Vacancy-assisted platinum migration in orthorhombic titanium silicide TiSi in Pnma (replacing silicon, paired with a silicon vacancy, with b < c < a) was studied in r2SCAN (remark: this method missed its lab check; an upper bound), where its diffusion activation energy at constant vacancy concentration equals 2.91 eV.